Calculated properties

compound & symmetry & method & result \\
\hline
orthorhombic BaMg$_{6}$In$_{6}$ & #71 & r2SCAN meta-GGA & unscreened Drude plasma energy 4.59 eV; minimum Drude plasma frequency over polarization directions 4.00 eV; lowest volume plasmon energy E$_{p}$ 10.94 eV; LSPR quality factor −ε′/ε″ (λ = 633 nm) 0.60; solar absorptance α$_{s}$ (opaque) 25 %; daylight transmittance of a 10 nm film 15 % \\
orthorhombic Sc$_{2}$Cu$_{4}$Be$_{3}$ & #69 & r2SCAN meta-GGA & unscreened Drude plasma energy 4.67 eV; minimum Drude plasma frequency over polarization directions 4.49 eV; lowest volume plasmon energy E$_{p}$ 15.30 eV; LSPR quality factor −ε′/ε″ (λ = 633 nm) 0.55; solar absorptance α$_{s}$ (opaque) 39 %; daylight transmittance of a 10 nm film 36 % \\
tetragonal Na$_{3}$CmF$_{8}$ & #139 & r2SCAN meta-GGA & unscreened Drude plasma energy 1.06 eV; minimum Drude plasma frequency over polarization directions 0.16 eV; lowest volume plasmon energy E$_{p}$ 0.67 eV; transparency window width above the plasmon energy 0.05 eV; solar absorptance α$_{s}$ (opaque) 90 %; daylight transmittance of a 10 nm film 88 % \\
Ba2AuGa & R3m & r²SCAN+rVV10 & unscreened Drude plasma energy 2.70 eV; minimum Drude plasma frequency over polarization directions 1.87 eV; lowest volume plasmon energy E$_{p}$ 7.22 eV; LSPR quality factor −ε′/ε″ (λ = 633 nm) 0.79; solar absorptance α$_{s}$ (opaque) 43 %; daylight transmittance of a 10 nm film 49 % \\
monoclinic TaIr$_{2}$ & #12 & r2SCAN meta-GGA & unscreened Drude plasma energy 3.79 eV; minimum Drude plasma frequency over polarization directions 3.02 eV; lowest volume plasmon energy E$_{p}$ 14.44 eV; solar absorptance α$_{s}$ (opaque) 43 %; daylight transmittance of a 10 nm film 14 %; hyperbolic window width 0.00 eV \\
monoclinic Y$_{5}$Se$_{2}$S$_{5}$ & #12 & r2SCAN meta-GGA & unscreened Drude plasma energy 2.10 eV; minimum Drude plasma frequency over polarization directions 0.85 eV; lowest volume plasmon energy E$_{p}$ 1.22 eV; threshold photon energy ħω_ib for interband absorption 1.54 eV; transparency window width above the plasmon energy 0.32 eV; solar absorptance α$_{s}$ (opaque) 76 % \\
monoclinic Y$_{6}$PTe$_{3}$Se$_{2}$ & #12 & r²SCAN+rVV10 & unscreened Drude plasma energy 3.03 eV; minimum Drude plasma frequency over polarization directions 1.92 eV; lowest volume plasmon energy E$_{p}$ 16.33 eV; LSPR quality factor −ε′/ε″ (λ = 633 nm) 0.20; solar absorptance α$_{s}$ (opaque) 54 %; daylight transmittance of a 10 nm film 59 % \\
tetragonal Zr$_{4}$AuGe & #124 & r2SCAN meta-GGA & unscreened Drude plasma energy 3.00 eV; minimum Drude plasma frequency over polarization directions 2.49 eV; lowest volume plasmon energy E$_{p}$ 15.73 eV; LSPR quality factor −ε′/ε″ (λ = 633 nm) 0.09; solar absorptance α$_{s}$ (opaque) 41 %; daylight transmittance of a 10 nm film 26 % \\